First-principles data

CH2C(CH2)NH(a) → CH2C(CH2)N(a) + H(a) on HfN(100)-Hf/N by rev-vdW-DF2 (remark: not checked against measurements) → reaction energy (each species adsorbed separately) 0.21 eV
alpha-Al2O3 (R-3c), Ge on Al's site next to Mg on Al's site, charge +1, spin 1/2, about C1 symmetry, nucleus: Al with 6 O at 1.83 to 2.01 Å, 1.85 Å from the atom with the most spin by DD-PBE0 on HSE06 geometries (remark: HSE06, which gave the structure, may spread the hole too far) → quadrupole coupling eQVzz/h of ²⁷Al 2.52 MHz, net spin on the atom (in its Voronoi cell) -0.008 electrons
(110)-oriented CuCl surface, reaction Cu(CF3COO)* → Cu vacancy + Cu(CF3COO)(g) at a top Cu atom (originally bonded to 3 Cl), 1.60 nm^2 surface supercell by RPBE//r2SCAN+rVV10 (remark: not checked against measurements; the whole slab distorted, so it may not be the real surface) → desorption energy of the etch product 1.28 eV
(0001) face of AlN with 0.75 F per topmost Al atom, etch step *AlF + HCl(g) → *AlF-Cl + H (on 1 N), where Cl is shared with Al (HCl splitting its H-Cl bond), at a site with one Al that starts bonded to F at 1.67, N at 1.91, N at 1.93 and N at 1.93 Å, 1.00 nm² cell by r2SCAN+rVV10 (remark: other bonds change too; the polar slab has an unscreened field; the product isn't quite the equation's) → zero-point correction to the reaction energy (from the separated reactants to the product) 0.13 eV